formula & case & method & length of the defect's N-Ga bond [angstrom] \\
\hline
theta-Al2O3 & N_O–Ga_Al center, Cs-symmetric center with net charge -1 at a 4-coordinated oxygen position & HSE06 at r2SCAN's lattice & 1.809 \\